compound, space group, method, remark, ΔHf [eV/atom]
Si3Ge2Sn, Imm2, PET-OMat-S (machine-learned potential), -, 0.09
Hf2 N4 Ru1 Zr1, "P4mm, no. 99", HSE, -, -1.29
Bi1 P1 Tl2, "I-42d, no. 122", r²SCAN+SOC, -, 0.17
In2Ge2ScGaSe6, C2, LDA, doubtful: it includes the strain energy of another functional's geometry, -0.56
Cd1 Sb4 Zn1, "Pc, no. 7", GGA-PBEsol, -, 0.04
Ba2 Br2 Mg1 S2, "I4/mmm, no. 139", LDA, doubtful: it includes the strain energy of another functional's geometry, -2.16
LuInB2O6, R-3, LDA, doubtful: it includes the strain energy of another functional's geometry, -2.86
MgYAg2, Fm-3m, GGA-PBEsol, -, -0.33
LaPdGaSn, R3m, r²SCAN, -, -0.82
Ba1 Cu2 Ge2 Sc1, "P-3m1, no. 164", MS2, doubtful: it includes the strain energy of another functional's geometry, -0.58
Al1 As2 In2 N1, "I-4m2, no. 119", SCAN+rVV10, -, -0.20
Ca1 Mg1 O6 Sn2, "Imm2, no. 44", GGA-PBEsol, -, -2.17